compound	space group	theory	remark	result	experiment
In2MgS2Te2	C2	PBEsol	doubtful	mean high-frequency relative permittivity 7.553; direction-averaged n(0) 2.748	-
KSrBi	P63/mmc	GAM	doubtful	mean high-frequency relative permittivity 27.00; direction-averaged n(0) 5.196	-
BaF6RbRh	F-43m	SOGGA11	-	mean high-frequency relative permittivity 2.105; direction-averaged n(0) 1.451; optical birefringence (extraordinary minus ordinary) 0.000	-
H4PdRb2	I4/mmm	PBEsol	-	mean high-frequency relative permittivity 2.875; direction-averaged n(0) 1.696; optical birefringence (extraordinary minus ordinary) -0.046	-
Al2GaN5Sc2	R-3m	r2SCAN+D3(BJ)	-	mean high-frequency relative permittivity 6.991; direction-averaged n(0) 2.644	-
Al4AsPSb2	P3m1	EV93	doubtful	mean high-frequency relative permittivity 9.472; direction-averaged n(0) 3.078	-
CdO3Sb	R3	PBEsol	-	mean high-frequency relative permittivity 6.188; direction-averaged n(0) 2.487	-
CaMgC3	Pmn21	PBEsol	-	mean high-frequency relative permittivity 6.492; direction-averaged n(0) 2.548	-
Al6As5N	P31m	PBEsol	doubtful	mean high-frequency relative permittivity 9.801; direction-averaged n(0) 3.131	-
CdMg2S3SeZn	Amm2	PBEsol	-	mean high-frequency relative permittivity 5.329; direction-averaged n(0) 2.308	-
BaO3Sr3	R3m	N12	doubtful	mean high-frequency relative permittivity 17.96; direction-averaged n(0) 4.238	-
willemite (O4SiZn2)	-	PBEsol	-	mean high-frequency relative permittivity 3.209; direction-averaged n(0) 1.791; optical birefringence (extraordinary minus ordinary) 0.033	refractive index = 1.7 (willemite, single crystal, at 589 nm, single value for birefringent crystal), size of the birefringence = 0.02 (rhombohedral)
Be2F5Rb	C2	PBEsol	-	mean high-frequency relative permittivity 1.883; direction-averaged n(0) 1.372	Be2F5Rb (phase not stated): refractive index = 1.332 (mean index)
K2O4RbRe	I-4	PBEsol	-	mean high-frequency relative permittivity 3.173; direction-averaged n(0) 1.781	-
N4Si2Sn	P21/m	PBEsol	-	mean high-frequency relative permittivity 4.908; direction-averaged n(0) 2.216	-
AlB3N6Sc2	P31m	PBEsol	-	mean high-frequency relative permittivity 6.729; direction-averaged n(0) 2.594; optical birefringence (extraordinary minus ordinary) -0.115	-
AgGa2LiS4	I-4	AK13	-	mean high-frequency relative permittivity 4.621; direction-averaged n(0) 2.150	-
AgFr3K2PSb	R3m	PBEsol	doubtful	mean high-frequency relative permittivity 7.886; direction-averaged n(0) 2.808	-
CaNb2O6	C2/m	SG4	-	mean high-frequency relative permittivity 4.182; direction-averaged n(0) 2.045	CaNb2O6 (fersmite, Pbcn): refractive index = 2.19 (at 589 nm, greatest principal value, natural mineral, about 6 wt% rare-earth oxides and 2 wt% TiO2)
BeCs4P2	R-3m	PBEsol	-	mean high-frequency relative permittivity 5.154; direction-averaged n(0) 2.270	-
O6ThTiZr	Cm	PBEsol	-	mean high-frequency relative permittivity 5.002; direction-averaged n(0) 2.237	-
MgZn2S2Se	Imm2	LDA	-	mean high-frequency relative permittivity 5.771; direction-averaged n(0) 2.402	-
Na2Li4W3O12	P-1	PBEsol	-	mean high-frequency relative permittivity 2.628; direction-averaged n(0) 1.621	-
ScBiSb2S6	Cm	EV93	doubtful	mean high-frequency relative permittivity 11.49; direction-averaged n(0) 3.390	-
LuO8ScTa2	P2	PBEsol	-	mean high-frequency relative permittivity 4.959; direction-averaged n(0) 2.227	-
GeO4Si	I41md	PBEsol	-	mean high-frequency relative permittivity 3.873; direction-averaged n(0) 1.968; optical birefringence (extraordinary minus ordinary) 0.069	-
BGa3P4	Pmm2	PBEsol	doubtful	mean high-frequency relative permittivity 11.02; direction-averaged n(0) 3.319	-
Li2PbGeS3Se	Cm	EV93	-	mean high-frequency relative permittivity 7.035; direction-averaged n(0) 2.652	-
BaCrO4	I41/amd	PBEsol	-	mean high-frequency relative permittivity 3.340; direction-averaged n(0) 1.827; optical birefringence (extraordinary minus ordinary) 0.168	BaCrO4 (hashemite, Pnma): refractive index = 1.96 (at 589 nm, orthorhombic)
Cl2I2Na2Sn	Cmmm	PBEsol	doubtful	mean high-frequency relative permittivity 4.420; direction-averaged n(0) 2.102	-
Cd3KLiO4	Cm	PBEsol	doubtful	mean high-frequency relative permittivity 5.244; direction-averaged n(0) 2.290	-
CdMg2S6Zn3	P31m	PBEsol	-	mean high-frequency relative permittivity 5.369; direction-averaged n(0) 2.317; optical birefringence (extraordinary minus ordinary) 0.005	-